Calculated properties

According to r²SCAN, Cr3 Ni1 in #65 has a V/N of 11.1 Å^3/atom. According to PET-MAD-S 1.6 (machine-learned potential), LaAuZn2Si in Imm2 (+1.2% uniaxial strain along [100]) has a V/N of 19.2 Å^3/atom. According to BEEF-vdW, famatinite-type In3GaAs4 has a bulk modulus B of 48 GPa. At the PET-OMat-S (machine-learned potential) level, Al4 Co1 Gd1 in #63 shows a V/N of 17.4 Å^3/atom.